Within DFT-HSE06, the As_N defect (next to 2 Ge) in Y2ZnGeN4 [Pm] (on 1 of 16 sublattice sites) is found to have a calculated widest gap near the Fermi level of 1.970 eV and a calculated gap between filled and empty levels of 1.970 eV.
Experiment gives undoped MgGeP2 (sphalerite, F-43m) a band gap of 2.0 eV. The Rh_Mg defect in chalcopyrite MgGeP2 (with 12.5% rhodium) was studied in DFT-HSE06, where its calculated widest gap near the Fermi level equals 0.397 eV and its calculated gap between filled and empty levels equals 0.000 eV.
Sr4PBiO [I4mm] was studied in DFT-r2SCAN, where its calculated widest gap near the Fermi level equals 1.447 eV and its calculated gap between filled and empty levels equals 1.447 eV.
Within DFT-HSE06, the Ru_Zn defect in gahnite (ZnAl2O4) (on 1 of 4 sublattice sites) is found to have a calculated widest gap near the Fermi level of 2.188 eV, a calculated gap between filled and empty levels of 2.188 eV, a net spin moment of the cell of 4 μB and a largest spin moment on one atom of 2.715 μB.
Within DFT-HSE06, the Hg_Zn defect in lithium niobate-type ZnGeO3 (on 1 of 14 sublattice sites) is found to have a calculated widest gap near the Fermi level of 3.483 eV and a calculated gap between filled and empty levels of 3.483 eV.
Within DFT-HSE06, LuAlO3 [Imma] is found to have a calculated widest gap near the Fermi level of 6.291 eV and a calculated gap between filled and empty levels of 6.291 eV.
Within DFT-HSE06, the Co_Ni defect (site 3 of 3) in Ba6Ni5O15 [R32] (on 1 of 5 sublattice sites) (remark: doubtful) is found to have a calculated widest gap near the Fermi level of 1.625 eV.
Within HSEsol, the Vac_S[0] defect in CsAuSe2S [C2/c] (supercell size: 30 atoms) is found to have a calculated widest gap near the Fermi level of 1.959 eV and a calculated gap between filled and empty levels of 1.959 eV.